DFT results

amorphous HfSiO4, reaction Si-O + H2O → Si-OH + H-O of one molecule with one Si-O bond, at one 1.59 Å bond picked for a low transition state, with the attacked Si bonded to 4 O, and the leaving O to 1 Si and 1 Hf at an angle of 117° to the bond / PBE0-D3(BJ) on r²SCAN+rVV10 geometries (remark: barely checked against measurements; a learned potential made the glass; other bonds change too; probably about 0.2 eV too low, to judge by coupled cluster on molecules; the search is unsure in glasses with a metal; includes the molecule's move from another atom, where it may react more easily; the attacked bond doesn't fully break) / activation energy Ea from the lowest-energy pre-reaction state at the bond 1.34 eV
B/P co-doped amorphous silica (3 B and 2 P per 14 Si, Si28B6P4O75 supercell), reaction Si-O + H2 → Si-H + H-O of one molecule with one Si-O bond, for one representative 1.61 Å Si–O bond, attacked Si coordinated by 4 O, leaving O by 2 Si, Si–O–Si angle 137° / r²SCAN+rVV10 (remark: barely checked against measurements; the glass is a bond-switching model; probably about 0.2 eV too low, to judge by coupled cluster on molecules) / transition-state energy relative to the gas-phase molecule and pristine glass 2.70 eV / activation energy Ea from the lowest-energy pre-reaction state at the bond 2.69 eV
monoclinic (P21/c) ZrO2 with Be on 9.38% of the cation sites and compensating vacancies on 4.69% of the O sites, stress-free, one quasi-random Zr29Be3O61 cell / r2SCAN (remark: not checked against measurements) / ε∞ (mean) 4.58
cubic BAs, As_B–H_i pair, minimum-energy configuration at every charge state / HSE06 (remark: not checked against measurements) / relaxation volume of the defect with charge +1, electron chemical potential at the VBM 20.4 Å3 / V_rel (q = +1, EF = CBM) 19.4 Å3 / ∂E^f/∂ε_biax, (001) plane, tensile ε > 0, q = +1, EF = VBM -283 meV/% / lowest slope of formation energy vs. tensile strain among defect orientations, uniaxial stress along [110], charge +1, Fermi level at the valence band maximum -154 meV/% / strain coefficient of the formation energy (tension positive) for uniaxial loading along [110] with free lateral relaxation, most positive over orientations, charge +1, Fermi level at EV -123 meV/%